{"compound": "wurtzite GaN", "space_group": "P63mc", "system": "Mn on Ga's site next to a vacancy of Ga, charge +2, spin 5/2, about Cs symmetry, nucleus: Ga with 4 N at 1.93 to 1.95 Å, 5.17 Å from the atom with the most spin", "method": "PBEsol on HSE06 geometries", "remark": "a state with opposed spins is lower; the ground state is unsure; not a gapped ground state in this method", "quadrupole coupling eQVzz/h of ⁶⁹Ga [MHz]": 9.57, "net spin on the atom (in its Voronoi cell) [electrons]": -0.001}